{"compound": "Ir(111), with a quarter layer of O in fcc hollows (2×2)", "system": "surface Ir atom (bonded to O and 9 Ir, and to In of the adsorbate; 1.2 Å below the adsorbate-free surface's top heavy atom; one of 3 alike) beside reacted InMe3 (split into CH3In (on Ir) and 2 × CH3 (on Ir)), coverage 0.98 per nm²", "method": "r2SCAN ΔSCF on r2SCAN+rVV10 geometries", "remark": "its lab check passed, but had no case like this; other products may be lower", "Fermi-referenced Ir 4f7/2 XPS binding energy calibrated to a single measured peak [eV]": 60.65, "XPS chemical shift of Ir 4f7/2 from the substrate component [eV]": -0.16, "initial-state Ir 4f7/2 chemical shift referenced to the substrate signal [eV]": -0.24, "ΔBE_final(Ir 4f7/2) vs. substrate peak [eV]": 0.08}